First-principles data

| Crystal | Space group | Functional | Formation energy [eV/atom] |
|---|---|---|---|
| Sc2SbBr2 | P-3m1 | DFT (PBEsol) | -1.4 |
| cubic pyrochlore lead pyrotantalate | - | hybrid DFT (HSE06) | -2.3 |
| silver aluminum oxide Ag6Al7O12 | C2/m | DFT (r2SCAN) | -2.3 |
| NaGa4SiP3 | Cm | DFT (r2SCAN) | -0.3 |